Computed values

the D023 Al3Zr(114) / 2.6 O atoms per nm² / D023 Al3Zr(114) junction, listed from the bottom up, close-packed rows parallel, the two leads aligned; PBEsol (remark: the same calculation in r2SCAN missed its lab check; an idealized interface); interface-stack work of separation, weakest plane: 2.54 J m⁻²
aqueous speciation reaction [TiCl(OH)3(H2O)2] + Cl⁻ + H⁺ = [TiOCl2(H2O)3] + H2O; ωB97M-V/C-PCM//B3LYP-D4 with no outer waters and a literature proton hydration energy (remark: not checked against measurements, and ωB97M-V/SMD's mean absolute error on binding constants is 8.1 log units; a structure keeps a stray imaginary mode); logarithm of the equilibrium constant (log_10 K) at 25 °C: -0.6
Ca/Si co-substituted wurtzite AlN with cation-site fractions of 25% Ca and 25% Si, fully relaxed, single Al24Ca12Si12N48 SQS; PBEsol (remark: the same calculation in r2SCAN+rVV10 missed its lab check); high-frequency dielectric constant perpendicular to the c axis: 5.03; optical dielectric constant along the c-axis: 5.11
gas-phase addition of HCHO to MoO2F2 to form Mo(HCOO)(OH)F2; CCSD(T)//ωB97X-D3(BJ) (remark: not checked against measurements); enthalpy of reaction at 298 K: 12.2 kJ/mol
MFM capacitor at 0 V (ferroelectric: tetragonal P4mm PbZr0.5Ti0.5O3 (001), both electrodes: Al (001)), 17 cation planes thick, ending in PbO, ordered alloy, fcc Al strained to fit the film, abrupt single-domain model; RPBE on r2SCAN+rVV10 geometries (remark: the same calculation in HSE06 missed its lab check; an electrode reconstructed); electron Schottky barrier height with polarization pointing away from the interface: 1.02 eV; n-type Schottky barrier with polarisation pointing towards the interface: 0.32 eV; p-type SBH (polarization away from the interface): 1.48 eV; p-type SBH (polarization into the interface): 2.18 eV
hydrogen-occupied oxygen vacancy (one H) in a-In-Ga-Zn-O, metal atomic ratio In:Ga:Zn = 2:1:3; r2SCAN (remark: a learned potential made the glass; not checked against measurements; leaves out levels buried in the valence band; some of its traps are shallow in r2SCAN, and may ionise in a larger cell); standard deviation over sites of the occupied Kohn-Sham defect level, charge -1: 0.26 eV
elementary step CH3C(CH2)NC(CH3)NCCH2* → CH2C(CH2)NC(CH3)NCCH2* + H* on the Ni-terminated (100) surface of δ-Ni2Si (axes b < a < c); harmonic transition-state theory on r2SCAN+rVV10//rev-vdW-DF2 (remark: the same calculation in rev-vdW-DF2 missed its lab check on barriers); log10(kf/s⁻¹) at 200 °C: 6.4; log10(kf/s⁻¹) at 300 °C: 7.4; log10(kf/s⁻¹) at 400 °C: 8.2; log10 kb (s⁻¹ per site, unit coverages) at 300 °C: 8.7; log10 of the reactive sticking coefficient at 300 °C: 0.0
Zn/Zr co-substituted wurtzite AlN with cation-site fractions of 8.33% Zn and 8.33% Zr, (0001) thin film under +3% biaxial strain, one quasirandom Al40Zn4Zr4N48 supercell; r2SCAN+rVV10 (remark: not checked against measurements); clamped static relative permittivity perpendicular to the c axis: 9.44; static dielectric tensor component ε33 at fixed strain: 12.76
bare copper(111), full inhibitor layer of benzoic acid (bound by PhCOOH → C7H5O2* + ½ H2), 1.48 nm² periodic slab, molecular surface concentration 5.4 nm⁻²; r2SCAN+rVV10 (remark: this method missed its lab check on layers' densities and losses); mean ΔE_rxn per molecule: -1.13 eV; reaction energy for returning the most weakly bound molecule to the layer: -0.73 eV
SiCl3I on CsCl-structured RuSi(110), mixed Ru/Si termination; detailed balance with unit sticking on r2SCAN+rVV10//rev-vdW-DF2 (remark: the same calculation in rev-vdW-DF2 missed its lab check on binding energies); log₁₀ of the desorption rate coefficient in s⁻¹ at 200 °C: 8.4; log₁₀ of the desorption rate coefficient in s⁻¹ at 300 °C: 9.8; log₁₀ of the desorption rate coefficient in s⁻¹ at 400 °C: 10.7
TiN (100), bare, bis(ethylbenzene)molybdenum adsorbed on a full inhibitor layer of butanal (bound by butanal → C4H7O* + ½ H2; 5.6 per nm²), 1.78 nm² of surface per supercell; transition-state theory on r2SCAN+rVV10 (remark: not checked against measurements; its electronic state is in doubt; with estimated vibrations); kB T² d ln k_des/dT for molecular desorption at 250 °C: 0.57 eV; log₁₀ of the Arrhenius prefactor for desorption of the intact molecule, in s⁻¹, at 250 °C: 18.4; log10 of the molecular desorption rate constant in s⁻¹ at 150 °C: 11.6; log10 of the molecular desorption rate constant in s⁻¹ at 250 °C: 12.9
the aqueous conversion of [Zn(HPO4)(H2O)5] (octahedral, singlet, ligand bound by 1 phosphoryl O, protonated at phosphoryl O) to [Zn(HPO4)(H2O)3] (tetrahedral, singlet, ligand bound by 1 phosphoryl O, protonated at phosphoryl O), balanced by liquid water; ligand, in any protonation state: phosphate; PBE0-D3(BJ)/SMD//B3LYP-D4 with no outer waters (remark: not checked against measurements); standard-state Gibbs free energy change (25 °C): 14.7 kJ/mol